DFT results

When wurtzite GaN alloyed with Ca and Si at 16.7% and 16.7% of the cation sites, respectively (0 GPa, Ga₃₂Ca₈Si₈N₄₈ quasirandom supercell, single configuration, one polar domain) is calculated with DFT-HSE06 (remark: the same calculation in r2SCAN+rVV10 missed its lab check; functionals disagree widely), the piezoelectric constant d33 is 3.2 pm/V and the piezoelectric constant d33,f of a clamped film (along c) is 1.86 pm/V.

We ran DFT (LDA) on Tm-doped polar orthorhombic Hf₀.₅Zr₀.₅O₂ (Pca2₁) with Tm on 18.8% of cation sites and charge-compensating vacancies on 4.69% of O sites (mechanically free, single Hf₁₃Zr₁₃Tm₆O₆₁ SQS, monodomain, long axis as 1, polarization as 3, sign of P taken from the fluorite reference) (remark: not checked against measurements; the polar phase is strongly distorted) and found that its piezoelectric constant d33 is -2.5 pm/V, its piezoelectric constant d31 is 7.3 pm/V, its piezoelectric constant d32 is -3.3 pm/V, its piezoelectric constant d15 is 5.7 pm/V, its piezoelectric constant d24 is 14.5 pm/V and its piezoelectric constant d33,f of a clamped film (along c) is -1.22 pm/V.